Computed values

transition-state theory on r2SCAN+rVV10 run on a-SiO₂ with a surface OH coverage of 4.1 per nm², reaction O-[C6H15Si]* + Ru(EtCp)2 → O-Ru(EtCp)* + [C6H15Si]EtCp (Ru(EtCp)2 = bis(ethylcyclopentadienyl)ruthenium) at a full inhibitor layer of (tert-butyl)(dimethylamino)dimethylsilane (bound by SiMe2(tBu)(NMe2) + H* → SiC6H15* + C2H7N; 2.1 per nm²), at a gas pressure of 10 Pa, in a 1.45 nm² simulation cell (remark: not checked against measurements; from a constrained structure, not a true saddle; one patch of a glass that a learned potential made; the slab has a lower form; with estimated vibrations) finished: log₁₀ of the Arrhenius prefactor for the surface reaction starting from the adsorbed state, in s⁻¹, at 250 °C = 11.1, log10(k/s⁻¹) from the adsorbed state at 250 °C = -48.3
transition-state theory on r2SCAN+rVV10 run on Ru(0001)-(2×2)-O (0.25 ML, hcp sites), reaction HfCl4 → HfCl3* + Cl* at a full inhibitor layer of butanethiol (bound by BuSH → C4H9S* + ½ H2; 5.7 per nm²), at a gas pressure of 10 Pa, in a 1.76 nm² simulation cell (remark: not checked against measurements; the inhibitors move aside, over an unknown barrier; the top may be a constrained point on the way into the layer; with estimated vibrations) finished: log₁₀ of the Arrhenius prefactor for the surface reaction starting from the adsorbed state, in s⁻¹, at 250 °C = 12.3, log10(k/s⁻¹) from the adsorbed state at 250 °C = -7.1
transition-state theory on r2SCAN+rVV10 run on bare Cu(111) slab, reaction [C5H7N2]* + Ru(tmm)(CO)3 → [C5H7N2]Ru(tmm)(CO)2* + CO (Ru(tmm)(CO)3 = tricarbonyl(trimethylenemethane)ruthenium) at a full inhibitor layer of 1,3-dimethylimidazol-2-ylidene (bound by IMe → C5H7N2* + ½ H2; 3.4 per nm²), at a gas pressure of 10 Pa, in a 1.48 nm² simulation cell (remark: not checked against measurements; from a constrained structure, not a true saddle; with estimated vibrations) finished: log₁₀ of the Arrhenius prefactor for the surface reaction starting from the adsorbed state, in s⁻¹, at 250 °C = 12.6, log10(k/s⁻¹) from the adsorbed state at 250 °C = -25.9
transition-state theory on r2SCAN+rVV10 run on bare Co(0001) slab, reaction [C2H3O2]* + CoCp2 → C5H5* + [C2H3O2]Co(C5H5)* (CoCp2 = bis(cyclopentadienyl)cobalt) at a full inhibitor layer of acetic acid (bound by AcOH → C2H3O2* + ½ H2; 6.8 per nm²), at a gas pressure of 10 Pa, in a 1.47 nm² simulation cell (remark: not checked against measurements; a structure isn't fully relaxed; from a constrained structure, not a true saddle; with estimated vibrations) finished: log₁₀ of the Arrhenius prefactor for the surface reaction starting from the adsorbed state, in s⁻¹, at 250 °C = 11.2, log10(k/s⁻¹) from the adsorbed state at 250 °C = -23.5
transition-state theory on r2SCAN+rVV10 run on a-Al₂O₃ with a surface OH coverage of 7.2 per nm², reaction O-[C4H12NSi]* + MoO2(acac)2 → O-MoO(acac)2(O[C4H12NSi])* (MoO2(acac)2 = bis(acetylacetonato)dioxomolybdenum) at a full inhibitor layer of bis(dimethylamino)dimethylsilane (bound by SiMe2(NMe2)2 + H* → SiC4H12N* + C2H7N; 1.8 per nm²), at a gas pressure of 10 Pa, in a 1.11 nm² simulation cell (remark: not checked against measurements; crowded by its periodic images; one patch of a glass that a learned potential made; the slab has a lower form; with estimated vibrations) finished: log₁₀ of the Arrhenius prefactor for the surface reaction starting from the adsorbed state, in s⁻¹, at 250 °C = 10.1, log10(k/s⁻¹) from the adsorbed state at 250 °C = -13.9
transition-state theory on r2SCAN+rVV10 run on bare TiN(100), reaction NiCp2 → Ni(C5H5)* + C5H5* (NiCp2 = bis(cyclopentadienyl)nickel) at a full inhibitor layer of aniline (bound by aniline → C6H6N* + ½ H2; 4.5 per nm²), less one molecule per cell,, 1.78 nm² cell, gas at 10 Pa (remark: not checked against measurements; from a constrained structure, not a true saddle; with estimated vibrations) finished: log₁₀ of the Arrhenius prefactor for the surface reaction starting from the adsorbed state, in s⁻¹, at 250 °C = 12.9, log10(k/s⁻¹) from the adsorbed state at 250 °C = -22.9
transition-state theory on r2SCAN+rVV10 run on Mo(110), with half a layer of O in threefold hollows (2×1), reaction Hf(NMe2)4 → HfC6H18N3* + C2H6N* (Hf(NMe2)4 = tetrakis(dimethylamido)hafnium) at a full inhibitor layer of (dimethylamino)trimethylsilane (bound by SiMe3(NMe2) → SiC3H9* + C2H6N*; 1.1 per nm²), 1.82 nm² cell, gas at 10 Pa (remark: not checked against measurements; from a constrained structure, not a true saddle; the inhibitors move aside, over an unknown barrier; the top may be a constrained point on the way into the layer; with estimated vibrations) finished: log₁₀ of the Arrhenius prefactor for the surface reaction starting from the adsorbed state, in s⁻¹, at 250 °C = 8.2
transition-state theory on r2SCAN+rVV10 run on a-HfO₂ with a surface OH coverage of 6.7 per nm², reaction O-H* + HfCl4 → O-HfCl3* + HCl at a full inhibitor layer of benzotriazole (bound by benzotriazole + OH* → C6H4N3* + H2O; 4.2 per nm²), at a gas pressure of 10 Pa, in a 1.19 nm² simulation cell (remark: not checked against measurements; one patch of a glass that a learned potential made; with estimated vibrations) finished: log₁₀ of the Arrhenius prefactor for the surface reaction starting from the adsorbed state, in s⁻¹, at 250 °C = 13.1